DFT results

Within r2SCAN, ZnNi4La (F-43m, no. 216) is found to have a field gradient Vzz (La) of 0.00 ×10²¹ V/m², a field gradient Vzz (Ni) of -2.37 ×10²¹ V/m², a field gradient's asymmetry (Ni) of 0.00, a quadrupole coupling size (Ni) of 9.27 MHz, a highest NQR line (Ni) of 4.64 MHz and a field gradient Vzz (Zn) of 0.00 ×10²¹ V/m². ordered Cs0.5Rb0.5GdS2 (P-6m2, no. 187) was studied in r²SCAN+rVV10, where its field gradient Vzz (Cs) equals -17.7 ×10²¹ V/m², its field gradient's asymmetry (Cs) equals 0.00, its quadrupole coupling size (Cs) equals 1.47 MHz, its highest NQR line (Cs) equals 0.314 MHz, its field gradient Vzz (Rb) equals -6.83 ×10²¹ V/m² and its field gradient's asymmetry (Rb) equals 0.00. Within r²SCAN+rVV10, Sr2GaAlSe5 (Cmc21) is found to have a field gradient Vzz (Ga) of 3.80 ×10²¹ V/m², a field gradient's asymmetry (Ga) of 0.76, a quadrupole coupling size (Ga) of 15.7 MHz, a highest NQR line (Ga) of 8.59 MHz, a field gradient Vzz (Al) of 0.71 ×10²¹ V/m² and a field gradient's asymmetry (Al) of 0.60. Within r2SCAN, kieserite-type ZnSeO4·H2O is found to have a field gradient Vzz (Zn) of 3.52 ×10²¹ V/m², a field gradient's asymmetry (Zn) of 0.15, a quadrupole coupling size (Zn) of 10.4 MHz, a highest NQR line (Zn) of 3.10 MHz, a field gradient Vzz (H) of 3.10 ×10²¹ V/m² and a field gradient's asymmetry (H) of 0.08. Within r²SCAN+U, SrFeRhO6 (P312) is found to have a field gradient Vzz (Rh) of -15.3 ×10²¹ V/m², a field gradient's asymmetry (Rh) of 0.00, a field gradient Vzz (O) of -7.42 ×10²¹ V/m², a field gradient's asymmetry (O) of 0.51, a quadrupole coupling size (O) of 4.59 MHz and a highest NQR line (O) of 1.32 MHz. ZnMg2 (I4/mcm, no. 140) was studied in r2SCAN, where its field gradient Vzz (Mg) equals 0.84 ×10²¹ V/m², its field gradient's asymmetry (Mg) equals 0.43, its quadrupole coupling size (Mg) equals 4.04 MHz, its highest NQR line (Mg) equals 1.17 MHz, its field gradient Vzz (Zn) equals -1.68 ×10²¹ V/m² and its field gradient's asymmetry (Zn) equals 0.05. Within r2SCAN, MnLiNa2As2 (Ibam, no. 72) is found to have a field gradient Vzz (As) of -4.09 ×10²¹ V/m², a field gradient's asymmetry (As) of 0.66, a quadrupole coupling size (As) of 30.8 MHz and a highest NQR line (As) of 16.5 MHz. Within r²SCAN+rVV10, CrMgCs2S4 (Fddd, no. 70) is found to have a field gradient Vzz (S) of 4.54 ×10²¹ V/m², a field gradient's asymmetry (S) of 0.38, a quadrupole coupling size (S) of 7.61 MHz and a highest NQR line (S) of 3.90 MHz.